| compound | space group | case | experimental value | functional | remark | result |
|---|---|---|---|---|---|---|
| Sn₄S₆TeSe | R3m, no. 160 | - | - | MACE-MPA-0+D3(BJ) (machine-learned potential) | - | isotropic shear modulus μ (Hill approximation) 25.39 GPa; E_Hill 64.15 GPa; highest zone-center phonon frequency of the computed cell 301.5 cm^-1; ΔE_mix vs. R3̄m Sn₂S₃Se and R3̄m Sn₂S₃Te 5.135 meV atom⁻¹; isotropic Poisson ratio (VRH) 0.263; longitudinal wave velocity of the polycrystalline aggregate 3.981 km/s |
| B4 MgSe(112̄0) surface | - | 8.4 Å film | - | PBEsol | - | E_vac − E_VBM 6.4 eV |
| ScRuGe(101̄0) surface | P6̄2m, no. 189 | 5.9 Å film | - | LDA | - | average distance from each atom to its closest neighbor 2.521 Å; film thickness measured between the outermost atomic centers 4.510 Å; shortest interatomic distance d_min 2.401 Å |
| LiI(001) surface | Fm3̄m, no. 225 | 14.8 Å film | - | PBEsol | - | average distance from each atom to its closest neighbor 2.888 Å; film thickness measured between the outermost atomic centers 12.02 Å; shortest interatomic distance d_min 2.803 Å |
| TaSTe | R3m, no. 160 | nanosheet, 1 layer | - | r2SCAN+D3(BJ) | - | mean density of states in a window of roughly ±0.2 eV centred on EF 0.951 states/eV per atom |
| Ta₂MoCN₂ | Pm, no. 6 | - | - | PBEsol | - | atomic volume 11 Å³ per atom |
| dhcp Co(0001) surface | - | 9.9 Å film | Co (Fm-3m): mean surface energy 1.95 J/m² (solid-vapour, near melting point) | AM05 | doubtful: it includes the strain energy of another functional's geometry | surface energy σ 2.8 J/m2 |
| PbSnSTe(112̄0) surface | R3m, no. 160 | 4.4 Å film | - | PET-OMat-S (machine-learned potential) | - | surface energy σ 0.1 J/m2 |
| ilmenite-type MgMnO₃ | - | In_Mg center, 1 in 8 | - | PBEsol | - | length of lattice vector a 4.959 Å; unit-cell parameter c 13.74 Å; avg. dopant–NN distance (6 neighbors) 2.164 Å; atomic volume change ΔΩ/Ω0 1.858 % |
| FeMo3 | Fm-3m | - | - | PBE | - | formation energy per atom 0.1 eV atom⁻¹ |
| Ge₃SiO₈ | P2, no. 3 | - | - | HSE06 | - | calculated maximum gap around the Fermi energy 4.620 eV; calculated occupied-unoccupied gap 4.620 eV |
| VSe₂ | P3̄m1, no. 164 | neutral v_V center, under +1.5% of biaxial strain in the (0001) plane, 24-atom cell, V-rich | - | PBE+D3(BJ) | - | formation energy E_f 3.4 eV |
| Ti₂ZrS₆ | P3̄m1, no. 164 | neutral V_S center (site 1 of 3), 36-atom cell, from the pure elements | - | LDA | doubtful: it includes the strain energy of another functional's geometry | formation energy E_f 3.6 eV |
| Mo3S5Se | Cm | - | - | PET-OMAD-S+D3(BJ) (machine-learned potential) | - | lowest optical phonon frequency at Γ (imaginary shown as negative) 124.5 cm^-1 |
| SiGe | Cm | Sb substituting for Ge (next to 3 Ge and 1 Si), 1 in 18 | Si0.5Ge0.5 (alloy, amorphous): optical gap 1.43 eV (film, hydrogenated a-Si,Ge:H, about 50 at.% Ge, magnetron sputtered, Tauc plot) | GFN1-xTB (tight binding) | - | calculated maximum gap around the Fermi energy 0.280 eV; calculated occupied-unoccupied gap 0.000 eV |
| RbYS2 | R-3m | neutral S vacancy, 28-atom cell, from the pure elements | - | MACE-MPA-0 (machine-learned potential) | - | formation energy E_f 4.1 eV |
| AlInGa₄N₆ | Cm, no. 8 | - | - | PBE | - | me* 0.16 m0 |
| Zn₂Sn₂AsP₃ | C2, no. 5 | - | - | r²SCAN | - | density ρ 4.788 g/cm^3; average distance from each atom to its closest neighbor 2.425 Å; length of lattice vector a 12.78 Å; cell parameter along the b axis 5.697 Å; unit-cell parameter c 5.708 Å; angle β between the conventional lattice vectors a and c 116.5 deg |
| D03-ordered Fe₃Al(110) surface | - | 6.1 Å film | - | SevenNet-l3i5 (machine-learned potential) | - | surface energy σ 1.7 J/m2 |
| YAlSi | Cmcm | (100) surface, 8.0 Å film | - | PBE | doubtful: it includes the strain energy of another functional's geometry | surface energy σ 1.2 J/m2 |
| Te8S | C2 | - | - | HSE06@PBE | - | calculated direct gap Eg,dir 0.542 eV |
| Al5GaP3As3 | Cm | - | - | PET-MAD-S 1.6 (machine-learned potential) | - | formation energy per atom -0.6 eV atom⁻¹ |
| WVS₃Te | Pmn2₁, no. 31 | - | - | PBE+D3(BJ) | - | atomic volume 19 Å³ per atom |
| Ru₂Rh(001) surface | C2/c, no. 15 | 6.4 Å film | - | r²SCAN | - | mean density of states in a window of roughly ±0.2 eV centred on EF 1.381 states/eV per atom |